Calculations on ZrAgIn [F-43m] with r²SCAN yield a magnetic moment of 0.00 μB per atom. With r²SCAN+rVV10, we obtain for Ti5Cu3 [P4/mmm] (remark: the magnetic order is undecided) a magnetic moment of 0.00 μB per atom. Calculations on Ca12CrV7O32 [P1] with r²SCAN (remark: the magnetic order is undecided) yield a magnetic moment of 0.02 μB per atom. Calculations on kappa-Zr9Mo4O3 with r²SCAN yield a formation energy of -1.18 eV atom⁻¹. Calculations on NaPd3B [Pm-3m] with r²SCAN yield a crystallographic density Dx of 8.01 g/cm3, an E_compound − E_competing phases of 43 meV atom⁻¹, an E_coh per atom of 4.21 eV atom⁻¹ and a total density of states (TDOS) at EF of 0.10 per eV per atom. Calculations on Zr2CuAl5 [Pbam] with r²SCAN yield a crystallographic density Dx of 4.77 g/cm3, an E_compound − E_competing phases of 1 meV atom⁻¹, an E_coh per atom of 4.68 eV atom⁻¹ and a total density of states (TDOS) at EF of 0.26 per eV per atom. Calculations on a (1 1 1) slab of Rb2NaMoCl6 [Fm-3m] with r²SCAN+U+rVV10 yield an ionization potential of 5.07 eV. Calculations on Ge2Te2Se [Fdd2] with r²SCAN+rVV10 yield a computed E_gap of 1.58 eV. Calculations on MgSnAsP [I2_12_12_1] with HSE06+D3 yield a magnetic moment of 0.00 μB per atom. With r²SCAN+rVV10, we obtain for Pd2AgBi [Pmma] a mean atomic volume of 17.9 Å³ per atom. With r²SCAN, we obtain for V7Pt [Im-3m] a crystallographic density Dx of 8.59 g/cm3, an E_compound − E_competing phases of 38 meV atom⁻¹, an E_coh per atom of 5.04 eV atom⁻¹ and a total density of states (TDOS) at EF of 0.78 per eV per atom. Calculations on MnCdBi [P4/nmm] with r²SCAN yield a shear modulus of 18 GPa and a tensile modulus of 48 GPa.